First-principles data

Formula	Symmetry	Theory	Result
Sc2OsGa	#123	r2SCAN	interband imaginary permittivity ε″ at 3 eV 17; interband imaginary permittivity ε″ at 5 eV 13
ordered Sr2.5Ca0.5Zn2	#123	r2SCAN	interband imaginary permittivity ε″ at 3 eV 3.2; interband imaginary permittivity ε″ at 5 eV 3.9
HfNiRu2B	#123	r2SCAN	interband imaginary permittivity ε″ at 0.5 eV 14; interband imaginary permittivity ε″ at 0.75 eV 13; interband imaginary permittivity ε″ at 1 eV 19; interband imaginary permittivity ε″ at 1.25 eV 23; interband imaginary permittivity ε″ at 1.5 eV 24; interband imaginary permittivity ε″ at 2 eV 21
SrY3Al8	#156	r2SCAN	interband imaginary permittivity ε″ at 0.5 eV 82; interband imaginary permittivity ε″ at 0.75 eV 47; interband imaginary permittivity ε″ at 1 eV 31; interband imaginary permittivity ε″ at 1.25 eV 23; interband imaginary permittivity ε″ at 1.5 eV 20; interband imaginary permittivity ε″ at 2 eV 25
TaFe4Ag	#216	r2SCAN	interband imaginary permittivity ε″ at 0.5 eV 60; interband imaginary permittivity ε″ at 0.75 eV 79; interband imaginary permittivity ε″ at 1 eV 54; interband imaginary permittivity ε″ at 1.25 eV 41; interband imaginary permittivity ε″ at 1.5 eV 33; interband imaginary permittivity ε″ at 2 eV 24
Ca2Ir2Sn	#71	r2SCAN	interband imaginary permittivity ε″ at 3 eV 13; interband imaginary permittivity ε″ at 5 eV 6.0
Nb3C2P	#194	r2SCAN	interband imaginary permittivity ε″ at 3 eV 11; interband imaginary permittivity ε″ at 5 eV 11
VMnFe6	#200	r2SCAN	interband imaginary permittivity ε″ at 3 eV 19; interband imaginary permittivity ε″ at 5 eV 8.0
Ba4Pt3Zn	#25	r2SCAN	interband imaginary permittivity ε″ at 3 eV 10; interband imaginary permittivity ε″ at 5 eV 4.0
fluorite-type ScH2	Fm-3m	r2SCAN	interband imaginary permittivity ε″ at 3 eV 9.7; interband imaginary permittivity ε″ at 5 eV 4.8
TbFeSi	P4/nmm	r2SCAN	interband imaginary permittivity ε″ at 3 eV 11; interband imaginary permittivity ε″ at 5 eV 8.6
Sr7Sb3O2	#139	r²SCAN+rVV10	interband imaginary permittivity ε″ at 3 eV 9.0; interband imaginary permittivity ε″ at 5 eV 6.2